Calculated properties

Within r2SCAN, an In-on-Ag substitution in Ag1 Cu4 Ti3 (#25) (1 in 4) is found to have a lattice constant a of 2.659 Å, a cell length b of 9.012 Å, a unit-cell parameter c of 4.753 Å, an average distance from the impurity site to the 12 nearest atoms of 2.774 Å and a per-atom volume change ΔV/V0 of 1.027 %.
Within r2SCAN, V9Ir (C2/m) is found to have a lattice constant a of 12.60 Å, a cell length b of 4.245 Å, a unit-cell parameter c of 5.157 Å, a ρ_calc of 8.170 g cm⁻³, an average nearest-neighbor distance of 2.527 Å and an interaxial angle β in the conventional cell of 106.4 deg.